Calculated properties

amorphous ZrO2 film on amorphous Al2O3, O atom (bonded to 1 Al at 1.88 Å and 2 Zr at 2.05 to 2.14 Å; 2.8 Å from the defect's centre; 1.7 Å into the amorphous ZrO2 from the interface) at an O vacancy (charge +2; 3.1 Å into the amorphous ZrO2 from the interface) in a stack; r2SCAN ΔSCF on HSE06 geometries (remark: atoms' shifts narrowly missed their lab check; one small model of the interface; includes a wider rearrangement of the stack); E_B(O 1s, with defect) − E_B(O 1s, same atom without defect): 0.77 eV
interface model of monoclinic HfO2(001) on a-SiO2, O atom (bonded to 2 Hf at 1.89 to 2.03 Å with an angle of 113°; 4.5 Å from the defect's centre; 0.3 Å into the monoclinic HfO2 from the interface) at an O vacancy with added 2 H (charge 0; 0.3 Å into the amorphous SiO2 from the interface) in a stack; r2SCAN ΔSCF on HSE06 geometries (remark: atoms' shifts narrowly missed their lab check; one small model of the interface; atoms move off their sites); E_B(O 1s, with defect) − E_B(O 1s, same atom without defect): 0.10 eV
reduced-density amorphous InGaZnO4 (ρ = 5.24 g cm⁻³), O atom (neighbours Ga at 1.94 Å (which has 5 O), Zn at 1.97 Å (4 O), Zn at 2.09 Å (4 O), In at 2.16 Å (5 O)), defect-free, quenched sample 1; r2SCAN ΔSCF (remark: not checked against measurements; a learned potential made the glass); O 1s BE shift vs. mean O BE of the defect-free film: 0.30 eV
amorphous In-Ga-Zn oxide (In:Ga:Zn = 10:1:1), O atom (of a hydroxyl; neighbours In at 2.17 Å (which has 5 O), In at 2.20 Å (6 O), In at 2.31 Å (6 O); H at 0.971 Å; 0.97 Å from the defect) at interstitial H (charge -1; as a hydroxyl; nearest metals In at 2.5 Å, In at 2.6 Å, In at 2.8 Å, In at 2.8 Å and Zn at 3.4 Å); r2SCAN ΔSCF (remark: a learned potential made the glass; it may ionize in a larger cell; metals trap two of the electrons, and in HSE06 such forms are almost never as stable as charge +1; without the cell's charged background, about 0.2 eV higher per unit of positive charge); O 1s BE shift vs. mean O BE of the defect-free film: 1.98 eV
amorphous mixed oxide of indium, gallium and zinc in the atomic proportions 2:2:1, O atom (neighbours Ga at 1.89 Å (which has 4 O), In at 2.12 Å (6 O), In at 2.31 Å (5 O)), defect-free, quenched sample 1; HSE06 ΔSCF on r2SCAN geometries (remark: not checked against measurements; a learned potential made the glass); O 1s BE shift vs. mean O BE of the defect-free film: 0.33 eV
beta-Ga2O3 (space group C2/m), interstitial H next to interstitial O, charge +1, on the O site with 3 Ga at 1.84 to 1.94 Å, atom: O with 1 H at 1.02 Å, 3 Ga at 1.95 to 2.11 Å and 1 O at 2.39 Å, 1.0 Å from the defect; HSE06 ΔSCF on r2SCAN geometries (remark: such values missed their lab check); O 1s core-level shift relative to the same site in the perfect crystal: 2.08 eV; O 1s core-level binding energy shift relative to the average over O sites in the perfect crystal: 1.85 eV
SiO2 (amorphous, Si-CH3 coverage 4.1 nm⁻²), O atom (in OH; bonded to H, and to C of the surface; donating an H bond to O) of reacted O3 (split into CH3O (with CH3 from the slab, with no bond to the surface) and O2 (on C and Si)), coverage 0.69 per nm²; PBEsol ΔSCF on r2SCAN+rVV10 geometries (remark: not checked against measurements; one small patch, and a learned potential made the glass; other products may be lower); O 1s binding energy shift relative to O bonded to O in gas-phase O3: -3.54 eV
Al2O3/Al0.25Ga0.75N(0001) interface, O atom (bonded to 3 Al at 1.71 to 1.87 Å; 2.9 Å from the defect's centre; 5.1 Å into the amorphous Al2O3 from the interface at the Ga face (0001) of Al0.25Ga0.75N) at an O vacancy (charge +2; 4.8 Å into the amorphous Al2O3 from the interface at the Ga face (0001) of Al0.25Ga0.75N) in a stack; PBEsol ΔSCF on HSE06 geometries (remark: atoms' shifts narrowly missed their lab check; one small model of the interface; the glass has partly ordered; includes a wider rearrangement of the stack); O 1s chemical shift from the average binding energy in the bulk-like region of the amorphous Al2O3 in the absence of the defect: 0.10 eV; initial-state term of the O 1s XPS chemical shift, measured from the mean peak position within the amorphous Al2O3 layer of the model without the defect: -0.09 eV; final-state shift ΔE_FS(O 1s) vs. the mean line inside a-Al2O3 without the defect: 0.19 eV
wurtzite AlN (space group P63mc), C on N's site next to O on N's site, charge 0, atom: O with 4 Al at 1.93 to 2.03 Å, part of the defect; PBEsol ΔSCF on r2SCAN geometries (remark: such values missed their lab check); ΔE_B(O 1s) relative to O_N (q = +1): -0.64 eV
amorphous mixed oxide of indium, gallium and zinc in the atomic proportions 5:1:6, O atom (neighbours Zn at 1.98 Å (which has 4 O), In at 2.07 Å (4 O), Zn at 2.09 Å (4 O), Zn at 2.13 Å (4 O); 2.54 Å from the defect) at an O vacancy (charge +2; the missing O was bonded to 2 In and 2 Zn; nearest metals In at 2.5 Å, Zn at 2.6 Å, Zn at 2.6 Å, Zn at 2.6 Å and In at 2.7 Å); LAK ΔSCF on r2SCAN geometries (remark: not checked against measurements; a learned potential made the glass; without the cell's charged background, about 0.2 eV higher per unit of positive charge); O 1s BE shift vs. mean O BE of the defect-free film: 0.71 eV
alpha-quartz GeO2 (space group No. 152), O vacancy next to a H interstitial, charge +1, atom: O with 1 H at 1.01 Å and 2 Ge at 1.87 to 1.95 Å, 1.0 Å from the defect; HSE06 ΔSCF on r2SCAN geometries (remark: such values missed their lab check); O 1s core-level shift (CLS) referenced to the ideal bulk crystal: 2.59 eV
amorphous HfO2 film on amorphous In3GaZn2O8, O atom (bonded to 1 Ga at 1.85 Å and 2 Hf at 2.00 to 2.15 Å; 0.4 Å into the amorphous HfO2 from the interface) in a stack; r2SCAN ΔSCF on HSE06 geometries (remark: atoms' shifts narrowly missed their lab check; one small model of the interface; includes this model's interface dipole); O 1s core-level shift with respect to the mean binding energy in the a-In3GaZn2O8 interior: 0.53 eV
amorphous Al2O3 film on amorphous InGaZn4O7, O atom (bonded to 3 Al at 1.77 to 1.85 Å; 1.6 Å into the amorphous Al2O3 from the interface) in a stack; r2SCAN ΔSCF on HSE06 geometries (remark: atoms' shifts narrowly missed their lab check; one small model of the interface; includes this model's interface dipole); O 1s core-level shift with respect to the mean binding energy in the a-InGaZn4O7 interior: 0.21 eV
amorphous mixed oxide of indium, gallium and zinc in the atomic proportions 1:3:2, O atom (neighbours Ga at 1.82 Å (which has 4 O), Zn at 1.96 Å (5 O), Ga at 2.01 Å (5 O), Zn at 2.28 Å (4 O); 3.37 Å from the defect) at interstitial H (charge -1; as H on metal; nearest metals In at 1.8 Å, Zn at 2.2 Å, Zn at 2.9 Å, Zn at 2.9 Å and Ga at 3.1 Å); r2SCAN ΔSCF (remark: not checked against measurements; a learned potential made the glass; usually not the lowest form at this charge; includes a lasting rearrangement of the glass; without the cell's charged background, about 0.2 eV higher per unit of positive charge); O 1s BE shift vs. mean O BE of the defect-free film: 0.32 eV
Si2N2O (space group Cmc21), B on Si's site next to a vacancy of N, charge 0, atom: O with 1 B at 1.38 Å and 1 Si at 1.65 Å, 1.4 Å from the defect; r2SCAN ΔSCF (remark: such values missed their lab check); O 1s core-level shift (CLS) referenced to the ideal bulk crystal: 0.27 eV; initial-state O 1s binding-energy shift with respect to the pristine crystal: 0.31 eV; core-hole screening component of the oxygen 1s XPS chemical shift vs. the defect-free crystal: -0.04 eV
amorphous mixed oxide of indium, gallium and zinc in the atomic proportions 1:2:1, O atom (of a hydroxyl; neighbours Ga at 1.85 Å (which has 4 O), In at 2.11 Å (6 O); H at 1.003 Å; 1.0 Å from the defect) at interstitial H (charge +1; as a hydroxyl; nearest metals Ga at 2.5 Å, Ga at 2.5 Å, In at 2.6 Å, Ga at 2.9 Å and Ga at 3.3 Å); LAK ΔSCF on r2SCAN geometries (remark: a learned potential made the glass; without the cell's charged background, about 0.2 eV higher per unit of positive charge); O 1s BE shift vs. mean O BE of the defect-free film: 1.09 eV
GaAs, O interstitial, charge -2, atom: O with 4 Ga at 2.06 Å, part of the defect; r2SCAN ΔSCF (remark: such values missed their lab check; one k-point can split like atoms by about 0.3 eV); ΔE_B(O 1s) relative to O_As (q = +1): -2.42 eV; initial-state contribution to the O 1s core-level shift relative to substitutional O on the As site in charge state +1: -2.48 eV; final-state component of the O 1s CLS (vs. O_As with q = +1): 0.06 eV
hydroxylated α-Al2O3(0001), with 15.3 bridging OH per nm², O atom (bonded to H and C) of intact adsorbed CF3COOH, coverage 0.73 per nm²; PBEsol ΔSCF on r2SCAN+rVV10 geometries (remark: not checked against measurements; partly dissociated, with a bond stretched by over 18%); O 1s core-level shift (CLS) from the O with H and C as bonded neighbors in an isolated CF3COOH molecule: -4.17 eV
bare Ge(100) p(2×2) surface with tilted dimers, O atom (bonded to 2 Ge of the surface) of reacted O2 (split into 2 × O (on Ge)), coverage 0.78 per nm²; r2SCAN ΔSCF on r2SCAN+rVV10 geometries (remark: not checked against measurements; other products may be lower); O 1s binding energy shift relative to O bonded to 2 H in gas-phase H2O: -5.35 eV; O 1s binding-energy shift excluding final-state relaxation, relative to O coordinated to 2 H in gaseous H2O: -0.34 eV; O 1s final-state shift (screening part only) vs. O bonded to 2 H in H2O(g): -5.01 eV
anatase TiO2, H interstitial, charge +1, atom: O with 1 H at 0.98 Å and 3 Ti at 2.09 to 2.18 Å, 1.0 Å from the defect; PBEsol ΔSCF on r2SCAN geometries (remark: such values missed their lab check; r2SCAN's shift here is over 25% off that measured for like bonds); O 1s core-level shift (CLS) referenced to the ideal bulk crystal: 1.68 eV
clean hexagonal La2O3(0001), surface O atom (bonded to 4 La; 0.8 Å below the adsorbate-free surface's top heavy atom; one of 3 alike) beside the adsorbed product of the step HfCl4 → HfCl3* + Cl*, coverage 0.83 per nm²; PBEsol ΔSCF on r2SCAN+rVV10 geometries (remark: its lab check passed, but had no case like this; the substrate's O line converged slowly; the product may have lower forms; a little less sure, as it converged slowly); O 1s relative binding energy (substrate line set to zero): -0.10 eV
amorphous SiO2 on an amorphous InGaZnO4 substrate (structural model 2), O atom (bonded to 1 Ga at 1.96 Å, 2 Zn at 1.98 to 2.12 Å and 1 In at 2.09 Å; 2.9 Å from the defect's centre; 2.8 Å into the amorphous InGaZnO4 from the interface) at an O vacancy with added 2 F (charge 0; 2.0 Å into the amorphous InGaZnO4 from the interface) in a stack; r2SCAN ΔSCF on HSE06 geometries (remark: atoms' shifts narrowly missed their lab check; one small model of the interface); O 1s chemical shift from the average binding energy in the bulk-like region of the amorphous InGaZnO4 in the absence of the defect: -0.40 eV
a-In-Zn-O (cation ratio In:Zn = 2:1), O atom (neighbours Zn at 1.97 Å (which has 4 O), In at 2.16 Å (7 O), In at 2.18 Å (5 O), In at 2.21 Å (5 O); 2.51 Å from the defect) at interstitial H (charge -1; as H on metal; nearest metals In at 1.9 Å, In at 1.9 Å, In at 3.0 Å, In at 3.1 Å and In at 3.4 Å); r2SCAN ΔSCF (remark: not checked against measurements; a learned potential made the glass; the structure isn't a minimum in HSE06; usually not the lowest form at this charge; without the cell's charged background, about 0.2 eV higher per unit of positive charge); O 1s BE shift vs. mean O BE of the defect-free film: -0.56 eV
H–Si(110) (one Si–H bond per top-layer atom), O atom (in Cl2HMoO2; bonded to Mo) of reacted MoO2Cl2 (turned into Cl2HMoO2 (with H from the slab, on Si)), coverage 0.80 per nm²; r2SCAN ΔSCF on r2SCAN+rVV10 geometries (remark: not checked against measurements; other products may be lower; less sure, as electrons probably drifted into a level that the hole pulls down); O 1s core-level shift (CLS) from the line of O bound to Mo in gas-phase MoO2Cl2: -2.53 eV; screening term in ΔE_B(O 1s) relative to Mo-bound O in MoO2Cl2(g): -2.18 eV